DFT results

[MS-B86bl] ordered Hg0.5Zn0.5Te(110) surface (I-42d), 8.9 Å thick film: electron affinity χ = 3.78 eV
[r²SCAN+SOC] Cd3Zn3S4Se2 (C2), (100) surface, 12.1 Å film: electron affinity χ = 4.02 eV
[GGA-PBEsol] α-USrO4(11-20) surface, 5.8 Å thick film: electron affinity χ = 2.92 eV
[HSE06+D3(BJ)] PtVSSe3 (Cm), two-dimensional crystal, layer count 1 (remark: doubtful: this k-mesh is coarse for a metal): electron affinity χ = 5.06 eV
[GGA-PBEsol] VCsO3(010) surface (Pbcm), 6.1 Å thick film: electron affinity χ = 2.91 eV
[r²SCAN+D3(BJ)] GeAsSe (C2/m), two-dimensional crystal, 5-layer: electron affinity χ = 4.25 eV
[HISS] CuI, neutral I vacancy in a sheet, 36-atom cell: electron affinity χ = 5.17 eV
[r²SCAN+rVV10+SOC] CsCuSe (Cmcm), (100) surface, 8.2 Å film: electron affinity χ = 2.26 eV
[HSE] LaKS2(11-20) surface (R-3m), 8.5 Å thick film: electron affinity χ = 1.58 eV
[GGA-PBEsol] H2P2ZrO6, N-on-O substitution (N_O) in a sheet, sublattice concentration 1/18 (remark: doubtful): electron affinity χ = 5.41 eV
[rev-vdW-DF2] Sn2TeS6 (P-31m), two-dimensional crystal, layer count 1: electron affinity χ = 5.12 eV
[HSE] ordered Ga0.2Al0.8P0.2Sb0.8(100) surface (Imm2), 6.4 Å thick film: electron affinity χ = 4.76 eV
[r²SCAN] LaCO (C2/m), (010) surface, 5.9 Å film: electron affinity χ = 1.32 eV
[HLE16] tysonite-type BiF3(0001) surface, 3.6 Å thick film: electron affinity χ = 5.46 eV
[DFT-LDA] β-B2O3 (Cmc21), (010) surface, 9.2 Å film: electron affinity χ = 1.94 eV
[r²SCAN+D3(BJ)] Ba3GeO(001) surface (Pnma), 7.4 Å thick film: electron affinity χ = 1.54 eV